Simulation summary

When the aqueous oxidation of the Si-Si bond of SiH2F-SiH3 (a cluster model of silicon) by H2O2 (3 further explicit waters, etchant at 1 mol/L, multistep oxidation) is calculated with PBE0-D3(BJ)/SMD//B3LYP-D4 (remark: this method missed its lab check), the Gibbs energy of the reactant complex relative to the separated reactants (25 °C) is 24.8 kJ/mol, the Gibbs energy of the first transition state relative to the separated reactants (Si-O forms and 2 H transfers, 25 °C) is 43.8 kJ/mol, the Gibbs energy of the intermediate relative to the separated reactants (adduct, 25 °C) is 37.1 kJ/mol, the Gibbs energy of the second transition state relative to the separated reactants (2 Si-O bonds form, Si-Si breaks, O-O breaks and 2 H transfers, 25 °C) is 75.2 kJ/mol and the Gibbs energy of the product complex relative to the separated reactants (25 °C) is -484.8 kJ/mol.
We ran PBE0-D3(BJ)/SMD//B3LYP-D4 on the oxidation of Ge(OH)3–SnH3 (GeSn model cluster) at the Ge–Sn bond by CH3COOOH(aq) (explicit solvation by 3 extra waters, 1 molar etchant, oxidation in more than one elementary step) (remark: this method missed its lab check) and found that its Gibbs energy of the reactant complex relative to the separated reactants (25 °C) is 17.2 kJ/mol, its Gibbs energy of the first transition state relative to the separated reactants (Sn-O forms and Ge-Sn breaks, 25 °C) is 93.5 kJ/mol, its Gibbs energy of the intermediate relative to the separated reactants (with the bond broken and nothing in its place, 25 °C) is 76.6 kJ/mol, its Gibbs energy of the second transition state relative to the separated reactants (Ge-O forms, O-O breaks and H transfer, 25 °C) is 97.6 kJ/mol and its Gibbs energy of the product complex relative to the separated reactants (25 °C) is -337.7 kJ/mol.
We ran ωB97M-V/SMD//B3LYP-D4 on Ti–N bond cleavage in Ti(OH)3-NHTi(OH)3 (a cluster model of an oxidized titanium nitride surface) by NH3 in aqueous solution (3 additional explicit H₂O, etchant at 1 mol L⁻¹, path starting with binding of the new group at the metal center) (remark: this method missed its lab check; includes the metal's uptake of water; the metal may hold too few waters; forms with a further bridge, which can be much lower, were left out) and found that its Gibbs energy of the reactant complex relative to the separated reactants (25 °C) is -26.3 kJ/mol, its Gibbs energy of the first transition state relative to the separated reactants (Ti-N forms, 25 °C) is 20.7 kJ/mol, its Gibbs energy of the intermediate relative to the separated reactants (with the bond whole and a new group other than water on the metal, 25 °C) is -17.0 kJ/mol, its Gibbs energy of the second transition state relative to the separated reactants (Ti-N breaks, 25 °C) is 0.6 kJ/mol and its Gibbs energy of the product complex relative to the separated reactants (25 °C) is -61.5 kJ/mol.
When the aqueous cleavage of the Si-O bond of Si(OCH3)2(CH2OC(O)(CH2CH2CH3))-OCH3 by OH⁻ (3 further explicit waters, etchant at 1 mol/L, associative path) is calculated with ωB97M-V/C-PCM//B3LYP-D4 (remark: this method missed its lab check), the Gibbs energy of the reactant complex relative to the separated reactants (25 °C) is 37.7 kJ/mol, the Gibbs energy of the first transition state relative to the separated reactants (Si-O forms and H transfer, 25 °C) is 60.8 kJ/mol, the Gibbs energy of the intermediate relative to the separated reactants (adduct, 25 °C) is 12.8 kJ/mol, the Gibbs energy of the second transition state relative to the separated reactants (Si-O breaks and H transfer, 25 °C) is 36.2 kJ/mol and the Gibbs energy of the product complex relative to the separated reactants (25 °C) is -16.7 kJ/mol.
When the Si–O bond-breaking reaction of the SiO2 model cluster Si(OH)F2-OSiH3 with HF and H3PO4 in water (associative mechanism, 3 additional explicit waters, preformed etchant complex at 1 mol/L) is calculated with PBE0-D3(BJ)/SMD//B3LYP-D4 (remark: this method missed its lab check), the Gibbs energy of the reactant complex relative to the separated reactants (25 °C) is 12.8 kJ/mol, the Gibbs energy of the first transition state relative to the separated reactants (Si-F forms and H transfer, 25 °C) is 36.7 kJ/mol, the Gibbs energy of the first intermediate relative to the separated reactants (adduct, 25 °C) is 17.0 kJ/mol, the Gibbs energy of the second intermediate relative to the separated reactants (adduct, 25 °C) is 43.7 kJ/mol and the Gibbs energy of the product complex relative to the separated reactants (25 °C) is 20.6 kJ/mol.
When H3O⁺-mediated Ga–O bond hydrolysis in Ga(OH)F(H2O)–OGa(OH)2(H2O) (Ga2O3 cluster model) in aqueous solution (with 3 extra water molecules treated explicitly, 1 mol L⁻¹ etchant, via hydrolysis) is calculated with LC-ωPBE-D3(BJ)/SMD//B3LYP-D4 (remark: this method missed its lab check; includes the metal's uptake of water; the metal may hold too few waters; forms with a further bridge, which can be much lower, were left out), the Gibbs energy of the reactant complex relative to the separated reactants (25 °C) is -3.9 kJ/mol, the Gibbs energy of the transition state relative to the separated reactants (Ga-O breaks, 25 °C) is 32.0 kJ/mol and the Gibbs energy of the product complex relative to the separated reactants (25 °C) is -0.9 kJ/mol.
We ran ωB97M-V/C-PCM//B3LYP-D4 on the aqueous cleavage of the Si-Cl bond of Si(OSiH3)3-Cl (a cluster model of SiO2 with leftover Cl) by water (helped by HF) (extra explicit waters: 3, etchant: 1 M, mechanism: associative) (remark: this method missed its lab check) and found that its Gibbs energy of the reactant complex relative to the separated reactants (25 °C) is 43.1 kJ/mol, its Gibbs energy of the first transition state relative to the separated reactants (Si-O forms, 25 °C) is 58.8 kJ/mol, its Gibbs energy of the intermediate relative to the separated reactants (adduct, 25 °C) is 55.2 kJ/mol and its Gibbs energy of the product complex relative to the separated reactants (25 °C) is 7.2 kJ/mol.
We ran LC-ωPBE-D3(BJ)/SMD//B3LYP-D4 on H3O⁺-mediated Si–O bond hydrolysis in Si(OH)3–OSiH3 (SiO2 cluster model) in aqueous solution (extra explicit waters: 3, etchant: 1 M, mechanism: associative) (remark: this method missed its lab check; probably too high, as the hydronium must stay beside the bond) and found that its Gibbs energy of the reactant complex relative to the separated reactants (25 °C) is 28.3 kJ/mol, its Gibbs energy of the first transition state relative to the separated reactants (Si-O forms and H transfer, 25 °C) is 86.9 kJ/mol, its Gibbs energy of the intermediate relative to the separated reactants (adduct, 25 °C) is 83.8 kJ/mol, its Gibbs energy of the second transition state relative to the separated reactants (Si-O breaks and H transfer, 25 °C) is 84.5 kJ/mol and its Gibbs energy of the product complex relative to the separated reactants (25 °C) is 49.0 kJ/mol.
When the aqueous cleavage of the Si-B bond of SiH2(OH)-BH3⁻ (a cluster model of boron-doped silicon) by HF (explicit solvation by 3 extra waters, 1 molar etchant, direct channel, not via an adduct) is calculated with ωB97M-V/C-PCM//B3LYP-D4 (remark: this method missed its lab check), the Gibbs energy of the reactant complex relative to the separated reactants (25 °C) is 13.5 kJ/mol, the Gibbs energy of the first transition state relative to the separated reactants (H transfer, 25 °C) is 77.2 kJ/mol, the Gibbs energy of the intermediate relative to the separated reactants (with the bond whole, 25 °C) is 23.5 kJ/mol and the Gibbs energy of the product complex relative to the separated reactants (25 °C) is -91.7 kJ/mol.
When the aqueous cleavage of the Ge-H bond of Ge(GeH3)2(OH)-H (a cluster model of germanium) by OH⁻ (3 further explicit waters, etchant at 1 mol/L, associative path) is calculated with ωB97M-V/C-PCM//B3LYP-D4 (remark: this method missed its lab check), the Gibbs energy of the reactant complex relative to the separated reactants (25 °C) is 10.4 kJ/mol, the Gibbs energy of the first transition state relative to the separated reactants (Ge-O forms and H transfer, 25 °C) is 30.3 kJ/mol, the Gibbs energy of the first intermediate relative to the separated reactants (adduct, 25 °C) is 25.2 kJ/mol, the Gibbs energy of the second intermediate relative to the separated reactants (with the bond broken and a new group on the center, 25 °C) is 79.9 kJ/mol, the Gibbs energy of the third transition state relative to the separated reactants (H transfer, 25 °C) is 81.3 kJ/mol and the Gibbs energy of the product complex relative to the separated reactants (25 °C) is -12.3 kJ/mol.
When the aqueous Si-Si cleavage reaction between HF and the SiH(OH)2-SiH3 cluster model of silicon (extra explicit waters: 3, etchant: 1 M, mechanism: associative) is calculated with ωB97M-V/C-PCM//B3LYP-D4 (remark: this method missed its lab check), the Gibbs energy of the reactant complex relative to the separated reactants (25 °C) is 21.6 kJ/mol, the Gibbs energy of the first transition state relative to the separated reactants (Si-F forms and H transfer, 25 °C) is 57.9 kJ/mol, the Gibbs energy of the intermediate relative to the separated reactants (adduct, 25 °C) is 52.8 kJ/mol, the Gibbs energy of the second transition state relative to the separated reactants (Si-Si breaks and 3 H transfers, 25 °C) is 75.6 kJ/mol and the Gibbs energy of the product complex relative to the separated reactants (25 °C) is -117.9 kJ/mol.
We ran ωB97M-V/C-PCM//B3LYP-D4 on the aqueous oxidation of the Ge-Ge bond of GeH(SiH3)2-GeH3 (a cluster model of SiGe) by HO2⁻ (explicit solvation by 3 extra waters, 1 molar etchant, oxidation in more than one elementary step) (remark: this method missed its lab check) and found that its Gibbs energy of the reactant complex relative to the separated reactants (25 °C) is 33.1 kJ/mol, its Gibbs energy of the first transition state relative to the separated reactants (Ge-O forms and Ge-Ge breaks, 25 °C) is 80.2 kJ/mol, its Gibbs energy of the intermediate relative to the separated reactants (with the bond broken and nothing in its place, 25 °C) is 62.3 kJ/mol, its Gibbs energy of the second transition state relative to the separated reactants (Ge-O forms and O-O breaks, 25 °C) is 115.7 kJ/mol and its Gibbs energy of the product complex relative to the separated reactants (25 °C) is -306.6 kJ/mol.
We ran PBE0-D3(BJ)/SMD//B3LYP-D4 on the aqueous cleavage of the Si-C bond of Si(CH2SiH3)2(OH)-CH2SiH3 (a cluster model of SiC or SiCO) by acid hydrolysis with H3O⁺ (3 further explicit waters, etchant at 1 mol/L, dissociative path) (remark: this method missed its lab check; probably too high, as the hydronium must stay beside the bond) and found that its Gibbs energy of the reactant complex relative to the separated reactants (25 °C) is 18.7 kJ/mol, its Gibbs energy of the first transition state relative to the separated reactants (H transfer, 25 °C) is 148.9 kJ/mol, its Gibbs energy of the first intermediate relative to the separated reactants (with the bond whole, 25 °C) is 129.1 kJ/mol, its Gibbs energy of the second intermediate relative to the separated reactants (with the bond broken and nothing in its place, 25 °C) is 113.1 kJ/mol, its Gibbs energy of the third intermediate relative to the separated reactants (with the bond broken and nothing in its place, 25 °C) is 107.8 kJ/mol and its Gibbs energy of the product complex relative to the separated reactants (25 °C) is -49.9 kJ/mol.
When the aqueous cleavage of the B-O bond of [B(OH)2(OOH)-OH]⁻ by H2O2 (keeping its O-O bond) (3 further explicit waters, etchant at 1 mol/L, dissociative path) is calculated with ωB97M-V/SMD//B3LYP-D4 (remark: this method missed its lab check), the Gibbs energy of the reactant complex relative to the separated reactants (25 °C) is 9.0 kJ/mol, the Gibbs energy of the first transition state relative to the separated reactants (B-O breaks and H transfer, 25 °C) is 63.4 kJ/mol, the Gibbs energy of the intermediate relative to the separated reactants (with the bond broken and nothing in its place, 25 °C) is 32.1 kJ/mol, the Gibbs energy of the second transition state relative to the separated reactants (B-O forms, 25 °C) is 56.0 kJ/mol and the Gibbs energy of the product complex relative to the separated reactants (25 °C) is 3.5 kJ/mol.
We ran r2SCAN-D4/SMD//B3LYP-D4 on aqueous-phase scission of the germanium–oxygen bond in GeH2(SiH3)-OH (a molecular model for SiGe) by the HF2⁻ ion (extra explicit waters: 3, etchant: 1 M, mechanism: associative) (remark: this method missed its lab check) and found that its Gibbs energy of the reactant complex relative to the separated reactants (25 °C) is 14.3 kJ/mol, its Gibbs energy of the first intermediate relative to the separated reactants (adduct, 25 °C) is 35.1 kJ/mol, its Gibbs energy of the second transition state relative to the separated reactants (2 H transfers, 25 °C) is 39.2 kJ/mol, its Gibbs energy of the second intermediate relative to the separated reactants (adduct, 25 °C) is 18.9 kJ/mol and its Gibbs energy of the product complex relative to the separated reactants (25 °C) is 6.9 kJ/mol.
We ran ωB97M-V/SMD//B3LYP-D4 on the aqueous cleavage of the Si-O bond of SiF3-OSiH3 (a cluster model of SiO2) by HO2⁻ (keeping its O-O bond) (3 further explicit waters, etchant at 1 mol/L, associative path) (remark: this method missed its lab check) and found that its Gibbs energy of the reactant complex relative to the separated reactants (25 °C) is 20.5 kJ/mol, its Gibbs energy of the first intermediate relative to the separated reactants (adduct, 25 °C) is -58.2 kJ/mol, its Gibbs energy of the second transition state relative to the separated reactants (Si-O forms, 25 °C) is -39.6 kJ/mol, its Gibbs energy of the second intermediate relative to the separated reactants (adduct, 25 °C) is -47.0 kJ/mol, its Gibbs energy of the third transition state relative to the separated reactants (3 H transfers, 25 °C) is -17.9 kJ/mol and its Gibbs energy of the third intermediate relative to the separated reactants (adduct, 25 °C) is -50.4 kJ/mol.
When the aqueous oxidation of the Si-H bond of Si-H on the dimer of a nine-atom cage cut from Si(100) and capped with H (a cluster model of silicon) by H2O2 (explicit solvation by 3 extra waters, 1 molar etchant, oxidation in more than one elementary step) is calculated with r2SCAN-D4/SMD//B3LYP-D4 (remark: this method missed its lab check), the Gibbs energy of the reactant complex relative to the separated reactants (25 °C) is 25.4 kJ/mol, the Gibbs energy of the first transition state relative to the separated reactants (Si-O forms and 2 H transfers, 25 °C) is 92.5 kJ/mol, the Gibbs energy of the intermediate relative to the separated reactants (adduct, 25 °C) is 89.4 kJ/mol, the Gibbs energy of the second transition state relative to the separated reactants (H-O forms, Si-H breaks and O-O breaks, 25 °C) is 95.5 kJ/mol and the Gibbs energy of the product complex relative to the separated reactants (25 °C) is -384.3 kJ/mol.
When the aqueous cleavage of the Si-O bond of Si(OH)2-O in the ring Si(OH)2O(Si(OH)2O)3 (a cluster model of SiO2) by HF2⁻ (extra explicit waters: 3, etchant: 1 M, mechanism: associative) is calculated with ωB97M-V/C-PCM//B3LYP-D4 (remark: this method missed its lab check), the Gibbs energy of the reactant complex relative to the separated reactants (25 °C) is -23.6 kJ/mol, the Gibbs energy of the first transition state relative to the separated reactants (Si-F forms and H transfer, 25 °C) is 23.3 kJ/mol, the Gibbs energy of the first intermediate relative to the separated reactants (adduct, 25 °C) is -0.1 kJ/mol, the Gibbs energy of the second transition state relative to the separated reactants (H transfer, 25 °C) is 11.1 kJ/mol, the Gibbs energy of the second intermediate relative to the separated reactants (adduct, 25 °C) is 14.6 kJ/mol and the Gibbs energy of the third intermediate relative to the separated reactants (adduct, 25 °C) is 14.6 kJ/mol.
When the splitting of the Si–Cl bond in Si(SiH3)3–Cl (a cluster mimicking Si after halogen-based etching) on reaction with HF under aqueous conditions (extra explicit waters: 3, etchant: 1 M, mechanism: associative) is calculated with ωB97M-V/SMD//B3LYP-D4 (remark: this method missed its lab check), the Gibbs energy of the reactant complex relative to the separated reactants (25 °C) is 25.2 kJ/mol, the Gibbs energy of the first transition state relative to the separated reactants (Si-F forms, 25 °C) is 29.2 kJ/mol, the Gibbs energy of the intermediate relative to the separated reactants (adduct, 25 °C) is 16.0 kJ/mol and the Gibbs energy of the product complex relative to the separated reactants (25 °C) is -5.1 kJ/mol.
We ran r2SCAN-D4/SMD//B3LYP-D4 on the aqueous cleavage of the Sn-O bond of Sn(OH)3-OSn(OH)3 (a cluster model of SnO2) by OH⁻ (3 further explicit waters, etchant at 1 mol/L, hydrolysis) (remark: this method missed its lab check; includes the metal's uptake of water; the metal may hold too few waters; forms with a further bridge, which can be much lower, were left out) and found that its Gibbs energy of the reactant complex relative to the separated reactants (25 °C) is -136.8 kJ/mol, its Gibbs energy of the transition state relative to the separated reactants (Sn-O breaks, 25 °C) is -96.1 kJ/mol and its Gibbs energy of the product complex relative to the separated reactants (25 °C) is -104.0 kJ/mol.
We ran ωB97M-V/SMD//B3LYP-D4 on Si-O hydrolysis of Si(OH)3-OHf(OH)3(aq) by H2O (Hf silicate cluster) (associative route in pure H₂O, 3 explicit waters in addition to the reactants) (remark: this method missed its lab check; includes the metal's uptake of water; the metal may hold too few waters; forms with a further bridge, which can be much lower, were left out) and found that its Gibbs energy of the reactant complex relative to the separated reactants (25 °C) is -52.1 kJ/mol, its Gibbs energy of the first transition state relative to the separated reactants (Si-O forms and H transfer, 25 °C) is 22.8 kJ/mol, its Gibbs energy of the intermediate relative to the separated reactants (adduct, 25 °C) is -4.0 kJ/mol, its Gibbs energy of the second transition state relative to the separated reactants (Si-O breaks, 25 °C) is 7.6 kJ/mol and its Gibbs energy of the product complex relative to the separated reactants (25 °C) is -23.9 kJ/mol.
We ran LC-ωPBE-D3(BJ)/SMD//B3LYP-D4 on the aqueous cleavage of the Si-N bond of Si(SiH3)(NH2)2-NHSiH3 (a cluster model of silicon-rich nitride) by HF with H3O⁺ (associative mechanism, 3 additional explicit waters, preformed etchant complex at 1 mol/L) (remark: this method missed its lab check) and found that its Gibbs energy of the reactant complex relative to the separated reactants (25 °C) is -27.6 kJ/mol, its Gibbs energy of the first intermediate relative to the separated reactants (adduct, 25 °C) is -96.6 kJ/mol, its Gibbs energy of the second transition state relative to the separated reactants (Si-O forms, 25 °C) is -67.8 kJ/mol, its Gibbs energy of the second intermediate relative to the separated reactants (adduct, 25 °C) is -79.8 kJ/mol, its Gibbs energy of the third intermediate relative to the separated reactants (adduct, 25 °C) is -66.2 kJ/mol and its Gibbs energy of the fourth transition state relative to the separated reactants (2 H transfers, 25 °C) is -65.9 kJ/mol.
When the aqueous cleavage of the Si-O bond of Si(CH3)3-OSi(OH)3 (a cluster model of a silylated oxide or low-k film) by H3PO4 (explicit solvation by 3 extra waters, 1 molar etchant, direct channel, not via an adduct) is calculated with r2SCAN-D4/SMD//B3LYP-D4 (remark: this method missed its lab check), the Gibbs energy of the reactant complex relative to the separated reactants (25 °C) is 6.9 kJ/mol, the Gibbs energy of the transition state relative to the separated reactants (Si-O forms, Si-O breaks and H transfer, 25 °C) is 102.5 kJ/mol and the Gibbs energy of the product complex relative to the separated reactants (25 °C) is 7.1 kJ/mol.
We ran LC-ωPBE-D3(BJ)/SMD//B3LYP-D4 on the aqueous cleavage of the Si-C bond of Si(NH2)3-CH2SiH3 (a cluster model of SiCN) by F⁻ (3 further explicit waters, etchant at 1 mol/L, associative path) (remark: this method missed its lab check) and found that its Gibbs energy of the reactant complex relative to the separated reactants (25 °C) is 30.2 kJ/mol, its Gibbs energy of the first transition state relative to the separated reactants (Si-F forms, 25 °C) is 79.5 kJ/mol, its Gibbs energy of the intermediate relative to the separated reactants (adduct, 25 °C) is 68.2 kJ/mol, its Gibbs energy of the second transition state relative to the separated reactants (Si-C breaks and H transfer, 25 °C) is 162.6 kJ/mol and its Gibbs energy of the product complex relative to the separated reactants (25 °C) is -32.9 kJ/mol.
We ran r2SCAN-D4/SMD//B3LYP-D4 on the wet-etch step in which HF in water breaks the Si-C bond of the SiCN cluster model Si(NH2)3-CH2SiH3 (extra explicit waters: 3, etchant: 1 M, mechanism: associative) (remark: this method missed its lab check) and found that its Gibbs energy of the reactant complex relative to the separated reactants (25 °C) is -10.6 kJ/mol, its Gibbs energy of the first transition state relative to the separated reactants (Si-F forms, 25 °C) is 6.3 kJ/mol, its Gibbs energy of the first intermediate relative to the separated reactants (adduct, 25 °C) is -48.7 kJ/mol, its Gibbs energy of the second transition state relative to the separated reactants (Si-O forms and H transfer, 25 °C) is 29.0 kJ/mol, its Gibbs energy of the second intermediate relative to the separated reactants (adduct, 25 °C) is -48.6 kJ/mol and its Gibbs energy of the third transition state relative to the separated reactants (Si-C breaks and H transfer, 25 °C) is 60.8 kJ/mol.
When the wet-etch step in which HF in water breaks the Si-Ge bond of the SiGe cluster model SiH2(OH)-GeH3 (extra explicit waters: 3, etchant: 1 M, mechanism: associative) is calculated with DLPNO-CCSD(T)/CBS//B3LYP-D4 plus ωB97M-V/SMD solvation (remark: this method missed its lab check), the Gibbs energy of the reactant complex relative to the separated reactants (25 °C) is 23.3 kJ/mol, the Gibbs energy of the first intermediate relative to the separated reactants (adduct, 25 °C) is 69.8 kJ/mol, the Gibbs energy of the second transition state relative to the separated reactants (Si-Ge breaks, 25 °C) is 66.6 kJ/mol, the Gibbs energy of the second intermediate relative to the separated reactants (with the bond broken and a new group on the center, 25 °C) is 54.8 kJ/mol and the Gibbs energy of the product complex relative to the separated reactants (25 °C) is -86.0 kJ/mol.
We ran ωB97M-V/SMD//B3LYP-D4 on the aqueous cleavage of the Si-N bond of Si(OPO(OH)2)(OH)2-NHSiH3 (a cluster model of nitride in phosphoric acid) by F⁻ (extra explicit waters: 3, etchant: 1 M, mechanism: associative) (remark: this method missed its lab check) and found that its Gibbs energy of the reactant complex relative to the separated reactants (25 °C) is -31.9 kJ/mol, its Gibbs energy of the first transition state relative to the separated reactants (Si-F forms and H transfer, 25 °C) is -4.9 kJ/mol, its Gibbs energy of the first intermediate relative to the separated reactants (adduct, 25 °C) is -38.7 kJ/mol, its Gibbs energy of the second transition state relative to the separated reactants (2 H transfers, 25 °C) is -0.8 kJ/mol, its Gibbs energy of the second intermediate relative to the separated reactants (adduct, 25 °C) is -43.5 kJ/mol and its Gibbs energy of the third transition state relative to the separated reactants (Si-N breaks, 25 °C) is -34.7 kJ/mol.
When the Ti-O cleavage reaction in the wet etch of Ti silicate by aqueous HF2⁻ (model cluster Ti(OH)3-OSi(OH)3) (3 additional explicit H₂O, etchant at 1 mol L⁻¹, path starting with binding of the new group at the metal center) is calculated with r2SCAN-D4/SMD//B3LYP-D4 (remark: this method missed its lab check; includes the metal's uptake of water; the metal may hold too few waters; forms with a further bridge, which can be much lower, were left out), the Gibbs energy of the reactant complex relative to the separated reactants (25 °C) is -22.1 kJ/mol, the Gibbs energy of the first transition state relative to the separated reactants (Ti-F forms, 25 °C) is -4.6 kJ/mol, the Gibbs energy of the first intermediate relative to the separated reactants (with the bond whole and a new group other than water on the metal, 25 °C) is -39.8 kJ/mol, the Gibbs energy of the second transition state relative to the separated reactants (Ti-F forms, 25 °C) is -27.9 kJ/mol, the Gibbs energy of the second intermediate relative to the separated reactants (with the bond whole and a new group other than water on the metal, 25 °C) is -70.7 kJ/mol and the Gibbs energy of the third transition state relative to the separated reactants (2 H transfers, 25 °C) is -28.4 kJ/mol.
When the aqueous cleavage of the Si-C bond of Si(OH)3-CH3 (a cluster model of a low-k organosilicate) by HF (3 further explicit waters, etchant at 1 mol/L, associative path) is calculated with r2SCAN-D4/SMD//B3LYP-D4 (remark: this method missed its lab check), the Gibbs energy of the reactant complex relative to the separated reactants (25 °C) is 11.5 kJ/mol, the Gibbs energy of the first transition state relative to the separated reactants (Si-F forms and H transfer, 25 °C) is 68.1 kJ/mol, the Gibbs energy of the intermediate relative to the separated reactants (adduct, 25 °C) is 58.7 kJ/mol, the Gibbs energy of the second transition state relative to the separated reactants (Si-C breaks and 2 H transfers, 25 °C) is 145.7 kJ/mol and the Gibbs energy of the product complex relative to the separated reactants (25 °C) is -91.7 kJ/mol.
When the acidic hydrolysis of SiH2(SiH3)–F (a cluster model for Si after halogen-based etching) at its Si–F bond by H3O⁺ in water (extra explicit waters: 3, etchant: 1 M, mechanism: associative) is calculated with r2SCAN-D4/SMD//B3LYP-D4 (remark: this method missed its lab check; probably too high, as the hydronium must stay beside the bond), the Gibbs energy of the reactant complex relative to the separated reactants (25 °C) is 36.5 kJ/mol, the Gibbs energy of the intermediate relative to the separated reactants (adduct, 25 °C) is 48.6 kJ/mol, the Gibbs energy of the second transition state relative to the separated reactants (Si-F breaks and H transfer, 25 °C) is 70.8 kJ/mol and the Gibbs energy of the product complex relative to the separated reactants (25 °C) is 56.7 kJ/mol.
We ran ωB97M-V/SMD//B3LYP-D4 on the aqueous oxidation of the Si-H bond of SiH-H on an edge of a ten-atom cage cut from silicon and capped with H, as on a (100) face (a cluster model of silicon) by H2O2 (explicit solvation by 3 extra waters, 1 molar etchant, oxidation in more than one elementary step) (remark: this method missed its lab check) and found that its Gibbs energy of the reactant complex relative to the separated reactants (25 °C) is 29.4 kJ/mol, its Gibbs energy of the intermediate relative to the separated reactants (adduct, 25 °C) is 103.2 kJ/mol, its Gibbs energy of the second transition state relative to the separated reactants (H-O forms, Si-H breaks and O-O breaks, 25 °C) is 137.2 kJ/mol and its Gibbs energy of the product complex relative to the separated reactants (25 °C) is -388.4 kJ/mol.
We ran ωB97M-V/C-PCM//B3LYP-D4 on the aqueous cleavage of the Ge-O bond of GeH(GeH3)2-OH (a cluster model of germanium) by HF with H3O⁺ (associative mechanism, 3 additional explicit waters, preformed etchant complex at 1 mol/L) (remark: this method missed its lab check) and found that its Gibbs energy of the reactant complex relative to the separated reactants (25 °C) is 25.3 kJ/mol, its Gibbs energy of the intermediate relative to the separated reactants (adduct, 25 °C) is 11.6 kJ/mol and its Gibbs energy of the product complex relative to the separated reactants (25 °C) is 11.5 kJ/mol.